Calculated properties

- (001) B1 lead sulfide surface, t_film = 9.0 Å: r²SCAN ionization energy 4.61 eV; vs observed: PbS (Fm-3m): ionisation energy = 5 eV (photoemission threshold)